First-principles data

- W3VMn8 (space group P3m1): LDA density of states within about 0.4 eV of the Fermi energy 1.348 states/eV per atom
- Ni3Ag6InSb (space group Cm): HSE06 density of states within about 0.4 eV of the Fermi energy 0.315 states/eV per atom
- PtW$_{3}$S$_{6}$Se$_{2}$ (space group C2/m): mTASK density of states within about 0.4 eV of the Fermi energy 0.333 states/eV per atom
- Nb3VCr2Co2 (space group Pmm2): r2SCAN density of states within about 0.4 eV of the Fermi energy 0.881 states/eV per atom, total-energy difference E − E(ordered I4mm) -16.59 meV/atom
- InTa$_{2}$Se$_{2}$S$_{2}$ (space group Cc), Cc-type order, 57% pairs of dissimilar atoms: r2SCAN density of states within about 0.4 eV of the Fermi energy 0.339 states/eV per atom, total-energy difference E − E(ordered Imm2) 4.352 meV/atom
- Pt4Ni3 (space group R3), no spin: rVV10 density of states within about 0.4 eV of the Fermi energy 1.993 states/eV per atom, relative energy E$_{rel}$ (FM-initialized state taken as zero) 54.17 meV per Ni atom
- Mn$_{6}$CrTi$_{5}$ (space group Immm), at 7.5 gigapascals: PBEsol density of states within about 0.4 eV of the Fermi energy 0.887 states/eV per atom
- SnFeLaN (space group P4/nmm), NSP calculation: SOGGA11 density of states within about 0.4 eV of the Fermi energy 1.078 states/eV per atom
- Ir$_{9}$MnV$_{2}$ (space group P4/mmm): HSE06 (remark: not the ground state) density of states within about 0.4 eV of the Fermi energy 0.461 states/eV per atom, electron spin polarization in an energy window around E$_{F}$ 23.20 %, highest spin moment of any atom 4.071 μB
- Al$_{3}$Nb$_{5}$C (space group P6$_{3}$/mcm): PBEsol density of states within about 0.4 eV of the Fermi energy 0.543 states/eV per atom
- Sn$_{3}$Li$_{2}$GeTe$_{6}$ (space group C2/m): SOGGA density of states within about 0.4 eV of the Fermi energy 0.363 states/eV per atom
- Ir$_{21}$B$_{6}$Sn$_{2}$ (space group Fm-3m): PBEsol density of states within about 0.4 eV of the Fermi energy 0.659 states/eV per atom
- Sc6Ru4CuAu (space group I4/mmm), +4.5% shear strain between [100] and [001]: r2SCAN density of states within about 0.4 eV of the Fermi energy 0.462 states/eV per atom, energy difference ΔE with respect to the unstrained lattice 5.953 meV/atom, σ$_{shear}$ 2.455 GPa
- Ti3VC2P2 (space group P-6m2), P-6m2 order with 20% unlike pairs: rev-vdW-DF2 density of states within about 0.4 eV of the Fermi energy 0.468 states/eV per atom
- TiNb$_{3}$O$_{8}$ (space group Pmmm): LDA density of states within about 0.4 eV of the Fermi energy 0.510 states/eV per atom
- Mo$_{3}$NbSe$_{6}$Te$_{2}$ (space group P3m1), at 6 gigapascals: r2SCAN+D3(BJ) density of states within about 0.4 eV of the Fermi energy 0.281 states/eV per atom
- BiPd$_{2}$SbAs$_{2}$ (space group P2$_{1}$): LDA density of states within about 0.4 eV of the Fermi energy 0.379 states/eV per atom
- Ni$_{7}$PtCoFe$_{3}$ (space group Pmm2): r2SCAN density of states within about 0.4 eV of the Fermi energy 0.535 states/eV per atom, electron spin polarization in an energy window around E$_{F}$ -46.35 %, highest spin moment of any atom 3.253 μB
- CmPd$_{3}$ (space group Pm-3m), +1.5% [110] uniaxial strain: rVV10 density of states within about 0.4 eV of the Fermi energy 0.537 states/eV per atom, highest spin moment of any atom 6.630 μB
- Ir$_{10}$VTa (space group Imm2): PBEsol density of states within about 0.4 eV of the Fermi energy 0.865 states/eV per atom
- TiTaO4 (space group P2/c): AM05 density of states within about 0.4 eV of the Fermi energy 0.433 states/eV per atom, electron spin polarization in an energy window around E$_{F}$ 65.65 %, highest spin moment of any atom 0.803 μB
- ReMoS$_{2}$Te$_{2}$ (space group Imm2), +1.6% biaxial (001) strain at constant perpendicular cell length: r2SCAN density of states within about 0.4 eV of the Fermi energy 0.427 states/eV per atom, energy difference ΔE with respect to the unstrained lattice 4.965 meV/atom, direction-averaged in-plane stress σ$_{ip}$ (positive for tension) 2.221 GPa
- In$_{4}$AuCo$_{2}$Ti$_{4}$ (space group P2/m): BEEF-vdW density of states within about 0.4 eV of the Fermi energy 0.776 states/eV per atom
- Au2GaSe3 (space group Cc): PBEsol+D3(BJ) density of states within about 0.4 eV of the Fermi energy 0.403 states/eV per atom
- Ga$_{2}$ZnRh$_{2}$La$_{3}$ (space group Ima2): PBEsol density of states within about 0.4 eV of the Fermi energy 0.765 states/eV per atom, total-energy difference E − E(ordered Amm2) -0.269 meV/atom
- AuSbAs (space group P2$_{1}$3): N12 density of states within about 0.4 eV of the Fermi energy 0.402 states/eV per atom
- Ga$_{2}$CoO$_{6}$ (space group Pnnm), opposite spins on successive (001) layers: BEEF-vdW density of states within about 0.4 eV of the Fermi energy 0.519 states/eV per atom, highest spin moment of any atom 1.048 μB
- TaWNb2Si4P4 (space group I4mm): r2SCAN+SOC density of states within about 0.4 eV of the Fermi energy 0.216 states/eV per atom
- Mn5Si3 (space group P63/mcm): rev-vdW-DF2 (remark: doubtful: the average over energy may be far from the value at the Fermi level itself, and can even change the other way) density of states within about 0.4 eV of the Fermi energy 1.149 states/eV per atom
- Ga$_{5}$Ir$_{2}$ (space group C2/c), -3% [010] uniaxial strain, lateral dimensions fixed: r2SCAN density of states within about 0.4 eV of the Fermi energy 0.168 states/eV per atom, energy difference ΔE with respect to the unstrained lattice 10.71 meV/atom, uniaxial stress (tension positive) -7.237 GPa
- CoMn (space group P4/mmm), on the lattice of IrMn: HSE06 density of states within about 0.4 eV of the Fermi energy 0.357 states/eV per atom, electron spin polarization in an energy window around E$_{F}$ 3.52 %, highest spin moment of any atom 4.480 μB
- Cd$_{3}$Pd$_{4}$ (space group R-3), lattice parameters set to Pd$_{4}$In$_{3}$ values: HSE06 density of states within about 0.4 eV of the Fermi energy 0.299 states/eV per atom